formula  case  theory  remark  result
amorphous SiO2 film surface with an areal OH density of 4.1/nm²  reaction O-H* + Ir(acac)3 → O-Ir(acac)2* + Hacac (Ir(acac)3 = tris(acetylacetonato)iridium) at a full inhibitor layer of (dimethylamino)trimethylsilane (bound by SiMe3(NMe2) + H* → SiC3H9* + C2H7N; 2.8 per nm²), less one molecule per cell,, in-plane cell area 1.45 nm², pressure of the gas 10 Pa  transition-state theory on HSE06-D3(BJ)//r2SCAN+rVV10  not checked against measurements; from a constrained structure, not a true saddle; one patch of a glass that a learned potential made; the slab has a lower form; the top may be a constrained point on the way into the layer; with estimated vibrations  activation energy of the reaction from the adsorbed state, from the local Arrhenius slope at 250 °C 2.24 eV; log10 of the first-order rate constant for reaction of the adsorbed species, in s⁻¹, at 250 °C -11.0; log10 of the reverse rate constant in s⁻¹ at 250 °C 4.7; log10 γ (γ = reaction probability per collision) at 250 °C -22.4
amorphous Si3N4 surface with 4.3 NH2 nm⁻² and 4.3 NH nm⁻²  reaction N-H* + Ru(EtCp)2 → N-Ru(EtCp)* + EtCpH (Ru(EtCp)2 = bis(ethylcyclopentadienyl)ruthenium) at a full inhibitor layer of CF3COOH (bound by CF3COOH + NH2* → C2O2F3* + NH3; 3.4 per nm²), less one molecule per cell,, in-plane cell area 1.16 nm², pressure of the gas 10 Pa  transition-state theory on optB88-vdW//r2SCAN+rVV10  not checked against measurements; its edge-sharing tetrahedra may be unusually reactive; one patch of a glass that a learned potential made; the slab has a lower form; with estimated vibrations  activation energy of the reaction from the adsorbed state, from the local Arrhenius slope at 250 °C 2.77 eV; log10 of the first-order rate constant for reaction of the adsorbed species, in s⁻¹, at 250 °C -13.7; log10 of the reverse rate constant in s⁻¹ at 250 °C 7.8; E_a,des of the gaseous product at 250 °C (Arrhenius) 0.90 eV; common logarithm of k_des in s⁻¹ for the volatile product at 250 °C 9.8; log10 γ (γ = reaction probability per collision) at 250 °C -22.2